Computed values

a-HfO2 with an OH site density of 6.7 sites/nm², reaction O-H* + HfCp(NMe2)3 → O-Hf(C5H5)(NMe2)2* + HNMe2 (HfCp(NMe2)3 = (cyclopentadienyl)tris(dimethylamido)hafnium) at a full inhibitor layer of hexanethiol (bound by HexSH + OH* → C6H13S* + H2O; 4.2 per nm²), less one molecule per cell,, supercell area of 1.19 nm² by r²SCAN+rVV10 (remark: not checked against measurements; a surface atom is drawn up, over an unknown barrier; an unconfirmed saddle; one patch of a glass that a learned potential made) -> apparent activation energy relative to the separated reactants 1.04 eV, activation energy from the adsorbed state 1.94 eV, change in transition-state energy on inhibition, inhibited minus uninhibited, most favourable site on each surface 2.77 eV
a-SiO2 with an OH site density of 4.1 sites/nm², reaction O-[C3H9Si]* + Zr(NMe2)4 → O-Zr(NMe2)3* + [C3H9Si]NMe2 (Zr(NMe2)4 = tetrakis(dimethylamido)zirconium) at a full inhibitor layer of (dimethylamino)trimethylsilane (bound by SiMe3(NMe2) + H* → SiC3H9* + C2H7N; 2.8 per nm²), less one molecule per cell,, supercell area of 1.45 nm² by ωB97M-V//r²SCAN+rVV10 (remark: not checked against measurements; one patch of a glass that a learned potential made; the slab has a lower form) -> apparent activation energy relative to the separated reactants 1.24 eV, activation energy from the adsorbed state 2.09 eV, ΔE, separated reactants → adsorbed products -0.24 eV, reaction energy from the separated reactants to the separated products -0.64 eV
bare TiN(100) slab, reaction [C4H9S]* + Mo(NtBu)2(NMe2)2 → NMe2* + [C4H9S]Mo(NtBu)2(NMe2) (Mo(NtBu)2(NMe2)2 = bis(tert-butylimido)bis(dimethylamido)molybdenum) at a full inhibitor layer of butanethiol (bound by BuSH → C4H9S* + ½ H2; 5.6 per nm²), supercell area of 1.78 nm² by optB88-vdW//r²SCAN+rVV10 (remark: not checked against measurements; from a constrained structure, not a true saddle; the reference layer relaxed to a lower form) -> apparent activation energy relative to the separated reactants 7.69 eV, activation energy from the adsorbed state 8.51 eV
bare Mo(110), reaction MoO2Cl2 → MoOCl2* + O* at a full inhibitor layer of ethanol (bound by EtOH → C2H5O* + ½ H2; 5.9 per nm²), 1.54 nm² cell by optB88-vdW//r²SCAN+rVV10 (remark: not checked against measurements; from a constrained structure, not a true saddle; the inhibitors move aside, over an unknown barrier; the top may be a constrained point on the way into the layer) -> apparent activation energy relative to the separated reactants -0.87 eV, change in transition-state energy on inhibition, inhibited minus uninhibited, most favourable site on each surface 3.76 eV
a-Al2O3 with an OH site density of 7.2 sites/nm², reaction O-H* + MoCp2H2 → O-MoH2(C5H5)* + CpH (MoCp2H2 = bis(cyclopentadienyl)dihydridomolybdenum) at a full inhibitor layer of (dimethylamino)trimethylsilane (bound by SiMe3(NMe2) + H* → SiC3H9* + C2H7N; 2.7 per nm²), less one molecule per cell,, supercell area of 1.11 nm² by ωB97M-V//r²SCAN+rVV10 (remark: not checked against measurements; one patch of a glass that a learned potential made; the slab has a lower form) -> apparent activation energy relative to the separated reactants 1.66 eV, activation energy from the adsorbed state 2.66 eV, change in transition-state energy on inhibition, inhibited minus uninhibited, most favourable site on each surface 0.73 eV, ΔE, separated reactants → adsorbed products 0.73 eV, reaction energy from the separated reactants to the separated products 0.72 eV
bare W(110), reaction HfCp(NMe2)3 → C11H22HfN3* + H* (by C-H scission; HfCp(NMe2)3 = (cyclopentadienyl)tris(dimethylamido)hafnium) at a full inhibitor layer of 3-hexyne (bound by hexyne → C6H9* + ½ H2; 3.4 per nm²), less one molecule per cell,, 1.48 nm² cell by optB88-vdW//r²SCAN+rVV10 (remark: not checked against measurements) -> apparent activation energy relative to the separated reactants 0.04 eV, activation energy from the adsorbed state 1.16 eV, change in transition-state energy on inhibition, inhibited minus uninhibited, most favourable site on each surface 2.56 eV, ΔE, separated reactants → adsorbed products -0.40 eV
bare Ru(0001) surface, reaction Ru(EtCp)2 → C14H17Ru* + H* (by C-H scission; Ru(EtCp)2 = bis(ethylcyclopentadienyl)ruthenium) at a full inhibitor layer of ethanethiol (bound by EtSH → C2H5S* + ½ H2; 6.3 per nm²), less one molecule per cell,, supercell area of 1.57 nm² by rev-vdW-DF2//r²SCAN+rVV10 (remark: not checked against measurements; an unconfirmed saddle) -> apparent activation energy relative to the separated reactants 0.76 eV, activation energy from the adsorbed state 1.29 eV, change in transition-state energy on inhibition, inhibited minus uninhibited, most favourable site on each surface 2.59 eV
amorphous Si3N4 surface with 4.3 NH2 nm⁻² and 4.3 NH nm⁻², reaction Mo(PhEt)2 → Mo(PhEt)* + PhEt (Mo(PhEt)2 = bis(ethylbenzene)molybdenum) at a full inhibitor layer of acetic acid (bound by AcOH + NH2* → C2H3O2* + NH3; 4.3 per nm²), less one molecule per cell,, supercell area of 1.16 nm² by ωB97M-V//r²SCAN+rVV10 (remark: not checked against measurements; from a constrained structure, not a true saddle; its edge-sharing tetrahedra may be unusually reactive; one patch of a glass that a learned potential made; the slab has a lower form; the true top may be higher) -> apparent activation energy relative to the separated reactants 0.91 eV, activation energy from the adsorbed state 2.19 eV
AlN with an amorphous structure, reaction Al-N + NH3 → Al-NH2 + H-N of one molecule with one Al-N bond, at one 1.86 Å bond picked for a low product, with the attacked Al bonded to 4 N, and the leaving N to 4 Al at angles of 94°, 101° and 139° to the bond by rev-vdW-DF2 on r²SCAN+rVV10 geometries (remark: barely checked against measurements; a learned potential made the glass; other bonds change too; probably about 0.2 eV too low, to judge by coupled cluster on molecules; the search is unsure in glasses with a metal; the attacked bond doesn't fully break; includes a lasting rearrangement of the glass) -> reaction barrier measured from the free molecule and the empty glass 1.19 eV
Si32P4O74 supercell representing PSG with Si/P = 8, reaction P=O + NH3 → P(NH2)-OH of one molecule with one P=O bond, at a 1.46 Å bond chosen as representative, where the P under attack has four O neighbors at 1.46, 1.55, 1.57 and 1.58 Å and the O of the double bond is bonded to 1 P by r²SCAN+rVV10 (remark: barely checked against measurements; the glass is a bond-switching model; probably about 0.2 eV too low, to judge by coupled cluster on molecules) -> reaction barrier measured from the free molecule and the empty glass 1.49 eV
amorphous Si36O75H6 cell representing SiO2 with one OH per six silicon atoms, reaction Si-OH + HCl → Si-Cl + H2O of one molecule with one Si-OH bond, at a representative 1.62 Å Si–O bond, with the attacked Si coordinated by 4 O, and the leaving O by 1 H and 1 Si at 122° to that bond by r²SCAN+rVV10 (remark: barely checked against measurements; the glass is a bond-switching model; probably about 0.2 eV too low, to judge by coupled cluster on molecules; leaves out any barrier to the bond's final parting) -> reaction barrier measured from the free molecule and the empty glass 0.95 eV, activation energy Ea from the lowest-energy pre-reaction state at the bond 1.35 eV
Mo native oxide, modeled as a-MoO3 with 4.1 OH/nm², reaction O-H* + HfCl4 → O-HfCl3* + HCl at a full inhibitor layer of 3-hexyne (bound by hexyne + H* → C6H11*; 2.7 per nm²), supercell area of 1.46 nm² by optB88-vdW//r²SCAN+rVV10 (remark: not checked against measurements; from a constrained structure, not a true saddle; one patch of a glass that a learned potential made; the products lie above the transition state) -> apparent activation energy relative to the separated reactants -0.25 eV, change in transition-state energy on inhibition, inhibited minus uninhibited, most favourable site on each surface 0.41 eV
bare Co(0001) surface, reaction Ru(EtCp)2 → Ru(EtCp)* + EtCp* (Ru(EtCp)2 = bis(ethylcyclopentadienyl)ruthenium) at a full inhibitor layer of (dimethylamino)trimethylsilane (bound by SiMe3(NMe2) → SiC5H14N* + ½ H2; 2.0 per nm²), less one molecule per cell,, supercell area of 1.47 nm² by rev-vdW-DF2//r²SCAN+rVV10 (remark: not checked against measurements; from a constrained structure, not a true saddle) -> apparent activation energy relative to the separated reactants -0.04 eV, activation energy from the adsorbed state 1.09 eV, change in transition-state energy on inhibition, inhibited minus uninhibited, most favourable site on each surface 0.34 eV
hydroxylated ZrO2(-111) in the monoclinic phase, with 4.5 bridging OH/nm², reaction O-H* + Si(nPr)(OMe)3 → O-Si(nPr)(OMe)2* + MeOH (Si(nPr)(OMe)3 = trimethoxy(propyl)silane), supercell area of 1.33 nm² by optB88-vdW//r²SCAN+rVV10 (remark: r2SCAN+rVV10 missed its lab check on barriers) -> apparent activation energy relative to the separated reactants -1.62 eV
amorphous WO3 with 4.1 OH per nm² (a model of tungsten's native oxide), reaction O-H* + MoO2Cl2 → O-MoO2Cl* + HCl at a full inhibitor layer of (dimethylamino)trimethylsilane (bound by SiMe3(NMe2) + H* → SiC3H9* + C2H7N; 2.7 per nm²), 1.46 nm² cell by rev-vdW-DF2//r²SCAN+rVV10 (remark: not checked against measurements; from a constrained structure, not a true saddle; one patch of a glass that a learned potential made; the products lie above the transition state) -> apparent activation energy relative to the separated reactants 1.20 eV, change in transition-state energy on inhibition, inhibited minus uninhibited, most favourable site on each surface 1.31 eV